DFT results

Task: estimate the HSE06 with spin–orbit coupling result for Si0.15625Ge0.84375/Si0.03125Ge0.96875 on Ge(001).
Answer: conduction band offset ΔEc (positive if lower in Si₀.₁₅₆₂₅Ge₀.₈₄₃₇₅) -0.0329 eV, valence band offset ΔEv (positive if lower in Si₀.₀₃₁₂₅Ge₀.₉₆₈₇₅) -0.0778 eV, calculated band gap Eg of Si₀.₁₅₆₂₅Ge₀.₈₄₃₇₅ 0.844 eV and calculated band gap Eg of Si₀.₀₃₁₂₅Ge₀.₉₆₈₇₅ 0.733 eV

Q: What does HSE06 with spin–orbit coupling give for the junction between In₀.₁₈₇₅Al₀.₈₁₂₅N and GaN, coherently strained to (101̄0)-oriented GaN?
A: The conduction band offset ΔEc (positive if lower in In₀.₁₈₇₅Al₀.₈₁₂₅N) is -0.217 eV, the calculated band gap Eg of In₀.₁₈₇₅Al₀.₈₁₂₅N is 3.59 eV and the calculated band gap Eg of GaN is 3.22 eV.

Q: What does HSE06 with spin–orbit coupling give for the junction between MgSe and MgSe₀.₈₁₂₅Te₀.₁₈₇₅, coherently strained to (001)-oriented ZnTe?
A: The conduction band offset ΔEc (positive if lower in MgSe) is 0.0314 eV, the valence band offset ΔEv (positive if lower in MgSe₀.₈₁₂₅Te₀.₁₈₇₅) is -0.439 eV, the calculated band gap Eg of MgSe is 3.39 eV and the calculated band gap Eg of MgSe₀.₈₁₂₅Te₀.₁₈₇₅ is 2.98 eV.

Task: estimate the HSE06 with spin–orbit coupling result for the junction between AlAs₀.₁₈₇₅P₀.₀₆₂₅Sb₀.₇₅ and GaP₀.₅Sb₀.₅, coherently strained to (001)-oriented InP.
Answer: conduction band offset ΔEc (positive if lower in AlAs₀.₁₈₇₅P₀.₀₆₂₅Sb₀.₇₅) -0.101 eV, valence band offset ΔEv (positive if lower in GaP₀.₅Sb₀.₅) -0.0918 eV, calculated band gap Eg of AlAs₀.₁₈₇₅P₀.₀₆₂₅Sb₀.₇₅ 1.26 eV and calculated band gap Eg of GaP₀.₅Sb₀.₅ 1.07 eV

Q: What does HSE06 with spin–orbit coupling give for the junction between InAs and AlAs₀.₁₈₇₅Sb₀.₈₁₂₅, coherently strained to (001)-oriented AlAs₀.₁₈₇₅Sb₀.₈₁₂₅?
A: The conduction band offset ΔEc (positive if lower in InAs) is 1.29 eV, the valence band offset ΔEv (positive if lower in AlAs₀.₁₈₇₅Sb₀.₈₁₂₅) is -0.104 eV, the calculated band gap Eg of InAs is 0.307 eV and the calculated band gap Eg of AlAs₀.₁₈₇₅Sb₀.₈₁₂₅ is 1.49 eV.

Q: What does HSE06 with spin–orbit coupling give for GaAs0.375Sb0.625/In0.4375Al0.5625As on InP(001)?
A: The conduction band offset ΔEc (positive if lower in GaAs₀.₃₇₅Sb₀.₆₂₅) is 0.0557 eV, the valence band offset ΔEv (positive if lower in In₀.₄₃₇₅Al₀.₅₆₂₅As) is 0.824 eV, the calculated band gap Eg of GaAs₀.₃₇₅Sb₀.₆₂₅ is 0.648 eV and the calculated band gap Eg of In₀.₄₃₇₅Al₀.₅₆₂₅As is 1.53 eV.

Task: estimate the HSE06 with spin–orbit coupling result for the junction between AlN and Al₀.₅₆₂₅Ga₀.₄₃₇₅N, coherently strained to (0001)-oriented GaN.
Answer: conduction band offset ΔEc (positive if lower in AlN) -0.720 eV, calculated band gap Eg of AlN 5.08 eV and calculated band gap Eg of Al₀.₅₆₂₅Ga₀.₄₃₇₅N 4.22 eV

Task: estimate the HSE06 with spin–orbit coupling result for the junction between In₀.₅Al₀.₃₁₂₅Ga₀.₁₈₇₅P and GaAs, coherently strained to (001)-oriented GaAs.
Answer: conduction band offset ΔEc (positive if lower in In₀.₅Al₀.₃₁₂₅Ga₀.₁₈₇₅P) -0.228 eV, valence band offset ΔEv (positive if lower in GaAs) -0.667 eV, calculated band gap Eg of In₀.₅Al₀.₃₁₂₅Ga₀.₁₈₇₅P 2.20 eV and calculated band gap Eg of GaAs 1.30 eV